At the PBEsol level, Ga6 In1 Mg6 Tl3 (space group C2) shows a theoretical band-gap energy of 0.00 eV. At the HSE06 level, a (010)-oriented surface of Cd1 Pb5 Se6 (space group C2/m) (12.8 Å thick layer) shows a theoretical band-gap energy of 1.64 eV. At the r2SCAN level, a (11-20)-oriented surface of F6 Mn1 Sr1 (space group R-3m) (3.6 Å thick layer) shows a theoretical band-gap energy of 3.33 eV. Measurements on Mn1 Ni1 (L1_0, P4/mmm) find a band gap of 0 eV (a metal, no gap). According to PBEsol+DMFT, Mn1 Ni1 (space group P2/m) has a theoretical band-gap energy of 0.00 eV.